1. the aqueous cleavage of the Si-O bond of Si(OH)2-O in the ring Si(OH)2O(SiH2O) (a cluster model of strained SiO2) by HO2⁻ (keeping its O-O bond), 3 further explicit waters, etchant at 1 mol/L, associative path: B3LYP-D4/C-PCM (remark: this method missed its lab check; another of the molecules may react from a side branch more easily) Gibbs energy rise at 25 °C (between the two points that set ωB97M-V's barrier) 36.5 kJ/mol
2. monoclinic ZrO2, nickel interstitial, direction-averaged, q = +2, n_def = 1e20 cm⁻³, carrier-phonon scattering not included: r²SCAN + T-matrix and Boltzmann transport (remark: this method missed its lab check on dopants that give free carriers; the defect's scattering is probably a little low; the host's anharmonic force constants fit less well than usual) lattice thermal conductivity at 300 K (with only the defect's force-constant change, as if it had no mass) 9.59 W/(m K)
3. amorphous InGaZnO4 slab bearing 6.9 OH per square nanometer of surface, band of the bend of OH bonded to Si (one mode per cell) at the reacting site after the step O-SiH3* + H2O → O-SiH2(OH)* + H2 (earlier: SiH3(NiPr2) binds at O-H and loses NiPr2 as HNiPr2), in-plane cell area of 1.2 nm²: rev-vdW-DF2 (remark: not checked against measurements; one small patch, and a learned potential made the glass; the product may have lower forms) infrared intensity (per cell, field normal to the surface) 3.5 km/mol
4. monoclinic HfO2(-111) fluorinated to 18.3 F atoms/nm², C atom (in CH4, which has no bond to the surface; bonded to 4 H) of reacted AlHMe2 (split into CH3Al (on F) and CH4 (with no bond to the surface)), adsorption density 0.76 nm⁻²: HSE06 ΔSCF on r²SCAN+rVV10 geometries (remark: not checked against measurements; the surface is metastable, as it has a lower form; other products may be lower) core-level C 1s binding-energy shift (relative to C bonded to 3 H and Al in gaseous AlHMe2) 1.11 eV
5. amorphous SiO2 with 4.1 Si-CH3 per nm², one impact of a neutral 25 eV Xe atom, incident along the normal, on a line that passes 0.98 Å from H 1.2 Å above the top and 1.54 Å from H 1.4 Å above the top, slab at 0 K, depths below the host's highest atom, negative above it: r²SCAN molecular dynamics (remark: one trajectory, not a mean; a learned potential made the glass) distance from the projectile to its nearest atom (at 1.3 fs) 3.34 Å, distance from the projectile to its nearest atom (at 11.8 fs) 2.75 Å, distance from the projectile to its nearest atom (at 22.3 fs) 2.33 Å, distance from the projectile to its nearest atom (at 34.3 fs) 2.21 Å, distance from the projectile to its nearest atom (at 46.3 fs) 2.07 Å, distance from the projectile to its nearest atom (at 61.3 fs) 2.10 Å
6. amorphous oxide with a metal composition of In:Ga:Zn = 3:2:1, In atom (bonded to 5 O; 3.59 Å from the defect) at an O vacancy (charge 0; the missing O was bonded to 1 In, 1 Ga and 2 Zn; nearest metals In at 1.7 Å, Zn at 1.9 Å, Zn at 2.2 Å, Ga at 2.6 Å and In at 3.6 Å): HSE06 on r²SCAN geometries (remark: such values missed their lab check, which had only other elements; a learned potential made the glass; includes a lasting rearrangement of the glass) quadrupole coupling C_Q of ¹¹⁵In -197 MHz
7. loss of one H atom from adsorbed CH3OH to the Ru(10-15) surface, leaving CH2OH* and H*, at a C2H5 precoverage of 5.9 per nm², in-plane cell area 1.35 nm²: rev-vdW-DF2 (remark: this method missed its lab check on clean surfaces' barriers; the layer has a lower arrangement that the search missed; the barrier may be too high, as the path starts above the reactants' lowest state; the layer rearranges into a higher form than its reference, and a lower one may exist; the search may have missed a lower arrangement of the layer) activation barrier from the adsorbed reactant 1.12 eV, energy of the transition state relative to the gas-phase reactant 0.59 eV, energy of the transition state less that on the clean surface, both relative to the gas 1.20 eV
8. wurtzite-phase AlN (0001) layer between two grounded Ti-terminated TiN (111) contacts, 8 cation planes thick, rock-salt TiN strained to fit the film, abrupt single-domain model, with 1/3 N removed for each outermost cation at its top interface, polarized toward the top interface: LDA on r²SCAN+rVV10 geometries (remark: not checked against measurements; sensitive to spin) out-of-plane electric field in the film (negative if it opposes the polarization) -2.0 MV/cm
9. bare Cu(100), Cl atom (in Cl5Si2; bonded to Si; Cl-Si 2.09 Å; one of 2 alike) of reacted Si2Cl6 (split into Cl5Si2 (on Cu) and Cl (on Cu)), coverage 0.99 per nm²: RPBE ΔSCF on r²SCAN+rVV10 geometries (remark: not checked against measurements; other products may be lower) core-level Cl 2p3/2 binding-energy shift (relative to Cl bonded to Si in gaseous Si2Cl6, after adding the adsorbate-free surface's work function) -2.93 eV
10. ZrSi2 in Cmcm, vacancy-mediated migration of iridium, replacing Si, paired with a vacancy on the Si sublattice, axis lengths c < a < b: RPBE on r²SCAN geometries (remark: the same calculation in r2SCAN missed its lab check) activation energy of diffusion at a fixed vacancy concentration 1.64 eV
11. bcc Ta, chromium-vacancy complex, ground-state configuration along the migration path: RPBE (remark: the same calculation in PBEsol missed its lab check) lowest principal value of the elastic dipole (positive if it expands the crystal) -17.6 eV, middle principal value of the elastic dipole (positive if it expands the crystal) -17.2 eV, highest principal value of the elastic dipole (positive if it expands the crystal) -17.2 eV
12. solid Ni(tmeda)(acac)2, molecular crystal, space group Pc, 2 formula units per primitive cell: rev-vdW-DF2 (remark: this method missed its lab check on differences between like compounds; melting and decomposition are ignored; this method overstates metal-organics' vapor pressures, on average over tenfold; this functional's sublimation energies depend on the pseudopotentials) log10 of the vapor pressure in Pa (25 °C) -1.9, log10 of the vapor pressure in Pa (50 °C) -0.3, log10 of the vapor pressure in Pa (100 °C) 2.2, log10 of the vapor pressure in Pa (150 °C) 4.1, sublimation temperature at a vapor pressure of 1 Torr 372 K